According to r2SCAN+rVV10, PH$_{4}$I (space group P4/nmm) has a hole effective mass in the ab plane of 1.9 mₑ and a m*$_{h}$,∥c of 1.8 mₑ. At the r2SCAN+rVV10 level, C14H10FN3O (space group P-1) shows an average partial charge on carbon by Bader partitioning of 0.23 e, an average partial charge on hydrogen by Bader partitioning of 0.16 e, an average partial charge on oxygen by Bader partitioning of -1.24 e, an average partial charge on nitrogen by Bader partitioning of -0.94 e and an average partial charge on fluorine by Bader partitioning of -0.70 e. According to r2SCAN, intermetallic Cr$_{2}$CoIr (space group P4/mmm) has a ⟨V$_{Bader}$⟩(Cr) of 10.2 Å^3, a ⟨V$_{Bader}$⟩(Co) of 11.7 Å^3 and a ⟨V$_{Bader}$⟩(Ir) of 18.8 Å^3. According to r2SCAN, intermetallic Ba$_{2}$IrPdIn$_{4}$ (space group Amm2) has an electronic density of states at the Fermi level N(E$_{F}$) of 0.46 per eV per atom. At the r2SCAN+rVV10 level, RbMgAsS$_{3}$ (space group P2$_{1}$/m) shows a calculated energy gap of 1.5 eV. At the r2SCAN level, TlCaO$_{2}$Br (space group P2$_{1}$/m) shows an oxygen 2p occupation number per atom of 5.1 and an oxygen 2p band centre (filled states only, valence band top at zero) of -1.59 eV. At the r2SCAN+rVV10 level, BaBi$_{4}$O$_{6}$Br$_{2}$ (space group I4/mmm) shows an electronic density of states at the Fermi level N(E$_{F}$) of 0.10 per eV per atom. According to r2SCAN, Eu$_{2}$SiN$_{3}$ (space group Cmce) has a crystallographic density D$_{x}$ of 7.42 g/cc. According to r2SCAN, La2HfO5 (space group C2/c) has an effective electron mass at 5° to the a* axis of 0.56 mₑ, a conduction-band effective mass along b of 0.96 mₑ and a conduction-band effective mass at 5° from the c axis of 1.7 mₑ. At the r2SCAN level, TaNbGaC (space group P-3m1) shows a formation energy from the elements of -0.6 eV atom⁻¹. According to r2SCAN, barium silver germanide (Ba$_{8}$Ag$_{2}$Ge) (space group Cm) has an intraband plasma frequency of 1.01 eV, an rms electron group velocity at E$_{F}$ of 1.63 ×10⁵ m/s, a ρ$_{0λ}$ product of 83.7 ×10⁻¹⁶ Ω m², a smallest principal plasma frequency of 0.87 eV, a maximum plasma energy ħω_p of 1.17 eV and an electrical resistivity times electron mean free path (ρ·λ) for transport along the best axis of 65.5 ×10⁻¹⁶ Ω m². At the r2SCAN level, radium lutetium niobium oxide (Ra$_{2}$LuNbO$_{6}$) (space group Fm$\bar{3}$m) shows a CBM effective mass of 0.78 mₑ.